First-principles data

According to GGA-PBEsol, Ag2Pb2BrCl5 (space group Cm, no. 8) has an average high-frequency dielectric constant of 4.068 and a long-wavelength index of refraction (isotropic average) of 2.017. At the optB88-vdW level, Li2Ga2S2TeSe (space group C2, no. 5) (remark: doubtful: it includes the strain energy of another functional's geometry) shows a mixing energy relative to LiGaSTe and LiGaSSe in the I212121 structure of 3.023 meV/atom. According to r²SCAN, HfV2Rh9 (space group P-3m1, no. 164) (-0.8% biaxial strain in the (0001) plane) has a D(E) averaged from about 0.4 eV below to about 0.4 eV above EF of 0.657 states/eV per atom, a strain-induced change in total energy of 3.333 meV/atom and an average in-plane normal stress (+ tensile, − compressive) of -4.884 GPa. At the GGA-PBEsol level, RbLiTe (space group P4/nmm) shows a formation enthalpy of -1.1 eV per atom. At the PET-OMat-S (machine-learned potential) level, LaInSi (space group P63/mmc) shows a formation enthalpy of -0.5 eV per atom. At the r²SCAN+SOC level, Zr4AlC2As (space group P-6m2, no. 187) shows a volume of 17 Å3/atom. At the LDA level, Na2ZnGeSeS3 (space group Cm, no. 8) shows a calculated Eg (direct) of 1.182 eV. According to r²SCAN+D3(BJ), TiPtS2Se2 (space group P-3m1, no. 164) has a D(E) averaged from about 0.2 eV below to about 0.2 eV above EF of 0.250 states/eV per atom. At the GGA-PBEsol level, AgAlGeS4 (space group I-4, no. 82) shows a lowest Γ-point phonon frequency excluding acoustic modes (imaginary reported as negative) of 60.90 cm-1, an average high-frequency dielectric constant of 6.231, a long-wavelength index of refraction (isotropic average) of 2.496 and a linear birefringence (e-ray index minus o-ray index) of 0.032. At the HSEsol level, Sc3Al2N5 (space group Immm, no. 71) shows a calculated band gap of 1.6 eV. According to PET-OMat-S+D3(BJ) (machine-learned potential), Be3HgZn2Te6 (space group P3m1) has a volume of 26 Å3/atom. According to HSE, Pb3FeNb2O9 (space group P-3m1, no. 164) has a max. atomic spin moment ms of 3.710 μ_B. At the r²SCAN level, AlSbO4 (space group P2/c, no. 13) shows an average high-frequency dielectric constant of 3.752 and a long-wavelength index of refraction (isotropic average) of 1.937. At the SG4 level, CaPS3 (space group R-3, no. 148) (remark: doubtful: it includes the strain energy of another functional's geometry) shows a formation enthalpy of -1.0 eV per atom. At the r²SCAN level, Nb4VCrC2N4 (space group Cm, no. 8) (-3% biaxial strain in the (100) plane) (remark: without LO-TO splitting) shows a highest phonon wavenumber at q = 0 (without LO–TO splitting) of 764 cm-1. According to r²SCAN, TiSi2C3 (space group P3m1) (+0.5% biaxial strain in the (10-10) plane) (remark: without LO-TO splitting) has a highest phonon wavenumber at q = 0 (without LO–TO splitting) of 824 cm-1.